First-principles data

Q: What does r2SCAN on PBEsol geometries give for the basal edge dislocation with b = 1/3⟨11-20⟩ in Ru (P63/mmc) (Burgers vector 1/3⟨11-20⟩, line along ⟨1-100⟩, glide plane (0001), dipole array with cores 23 Å apart) (remark: not checked against measurements)?
A: The dislocation line energy (core + elastic) is 2.096 eV/Å.

Task: estimate the ωB97M-V//r2SCAN+rVV10 result for MoO2Cl2 adsorbed on amorphous TiO2 film surface with an areal OH density of 4.1/nm² (1.46 nm² cell) (remark: not checked against measurements; one patch of a glass that a learned potential made).
Answer: energy change on adsorption of the intact molecule (negative if bound) -1.32 eV

Q: What does r2SCAN give for the H_i–Si_Zr complex in monoclinic ZrO2 (P21/c) (charge +1, atom: Si with 4 O at 1.62 to 1.69 Å, part of the defect)?
A: The net Bader charge on Si in the ground state is 3.15 e.

Q: What does r2SCAN give for a 180° ferroelectric domain wall lying in the (21-30) plane of wurtzite ZnO (an IDB* with a kink every 2½ cells, whose step moves those kinks, at +1% biaxial strain across the polar axis) (remark: not checked against measurements)?
A: The domain-wall energy is 176 mJ/m², the domain-wall migration barrier per unit area is 75.7 mJ/m² and the change in polarization across the domain wall is 160.7 μC/cm².

Q: What does PBEsol give for the band of the rock of NH2 bonded to Al (2 modes per cell) at the reacting site before the step N-H* + SiMe3(NMe2) → N-SiMe3* + HNMe2 on AlN(10-10), with one NH2 on each top Al and one H on each top N (0.9 nm² cell) (remark: less sure, as it couples to atoms that were held)?
A: The harmonic freq. (intensity-weighted avg.) is 733 cm-1.

Q: What does r2SCAN+rVV10 give for Li adatom on a free-standing 1T-HfSe2 monolayer containing a single top-layer Se vacancy (where it lands from below)?
A: The QTAIM charge of Li is 0.91 e, the Hirshfeld moment on Li is 0.00 Bohr magnetons, the N↑ − N↓ is 1 Bohr magnetons and the shortest lithium–selenium distance is 2.48 Å.

Task: estimate the r2SCAN result for a Va_Nb^{×} center in NbC (Fm-3m) (remark: not checked against measurements).
Answer: E_form vs. elemental bulk Nb 4.43 eV

Task: estimate the HISS result for the Va_O–Hf_In complex in InGaZnO4 (P2/m) (with its cations ordered, on the In site with 6 O neighbours at a mean 2.19 Å and the O site with 1 Ga + 3 In neighbours at a mean 2.15 Å, net spin 1 μB at charge +2 and 0 μB at charge +1, in a metastable form at charge +1) (remark: one charge is never the lowest (negative U); the pair isn't bound at some charges; such values missed their lab check).
Answer: full width at half maximum of the emission band at 0 K for hole capture at charge +1 0.47 eV

Q: What does HSE06 give for an O vacancy near the interface of amorphous SiO2 on amorphous InGaZnO4 (model 2) (3.4 Å into the amorphous InGaZnO4 from interface 2, at a site bonded to 1 Ga + 1 In + 1 Zn) (remark: one site in one model; includes a wider rearrangement of the stack; a lower structure may be missing; this method missed its lab check)?
A: The U_eff (q = +1) is -0.39 eV.

Q: What does B2GP-PLYP-D3(BJ)//ωB97X-D3(BJ) give for the gas-phase dissociative ionization e⁻ + Si(iBu)F3 → SiF3 + iBu⁺ (rearranged) + 2 e⁻ (remark: not checked against measurements)?
A: The thermochemical threshold at 0 K is 10.60 eV.

Task: estimate the HSE06 result for a Na_Ga center in α-Ga2O3.
Answer: shortest Na–O separation, defect charge 0 2.01 Å, Δr(Na) from the lattice site, q = 0 0.26 Å, shortest Na–O separation, defect charge -1 2.10 Å, Δr(Na) from the lattice site, q = -1 0.10 Å, shortest Na–O separation, defect charge -2 2.10 Å and Δr(Na) from the lattice site, q = -2 0.09 Å

Q: What does scalar-relativistic r2SCAN give for the manganese–bismuth neutral-atom pair in isolation (lowest electronic state found)?
A: The energy spacing of the two most stable electronic configurations identified at an interatomic distance of 2 Å is 0.39 eV, the energy spacing of the two most stable electronic configurations identified at an interatomic distance of 2.2 Å is 0.49 eV and the energy spacing of the two most stable electronic configurations identified at an interatomic distance of 2.4 Å is 0.47 eV.

Task: estimate the PBE0-D3(BJ)/SMD//B3LYP-D4 result for the aqueous cleavage of the Si-O bond of Si(CH3)3-OSiH3 (a cluster model of a low-k organosilicate) by two HF (3 further explicit waters, etchant at 1 mol/L, its parts already together, direct path with no adduct) (remark: this method missed its lab check).
Answer: effective activation Gibbs energy at 25 °C (maximum rise above the lowest preceding minimum, reactants included) 93.6 kJ mol⁻¹ and log10 of the Eyring rate constant per bond (s⁻¹) at 25 °C and 1 M preassociated etchant -3.6

Task: estimate the r2SCAN+rVV10//rev-vdW-DF2 result for Mo(111) with adsorbed MoO2Cl (remark: the same calculation in rev-vdW-DF2 missed its lab check on binding energies).
Answer: harmonic free energy of adsorption at 10 Pa and 200 °C -5.95 eV, harmonic free energy of adsorption at 10 Pa and 300 °C -5.64 eV and harmonic free energy of adsorption at 10 Pa and 400 °C -5.33 eV

Q: What does PBEsol give for the band of the Hf-O stretch of OH bonded to two Hf (mixed with the skeletal bend at Hf bonded to two Cl and four O; one mode per cell) at the reacting site after the step O-HfCl3* + H2O → O-HfCl2(OH)* + HCl (earlier: HfCl4 binds at O-H and loses Cl as HCl) on hydroxylated monoclinic HfO2(-111) slab carrying 2.3 bridging and 2.3 terminal OH groups per square nanometer (1.3 nm² cell) (remark: not checked against measurements; the product may have lower forms; less sure, as it couples to atoms that were held; rough, from few k-points)?
A: The infrared band strength per cell, summed over the two in-plane axes is 120 km/mol.

Task: estimate the r2SCAN+rVV10 result for the etch step (*Ge)2(*SiF)GeF + F(g) → (*Ge)(*SiF)GeF2 + *Ge• (F• breaking the Ge-Ge back bond) on Si0.5Ge0.5(100)-(2×1) with one F per dimer atom (1.22 nm² cell) (remark: its electronic state is in doubt; one random arrangement of the alloy).
Answer: equilibrium length of the newly formed Ge-F bond in the optimized product structure 1.74 Å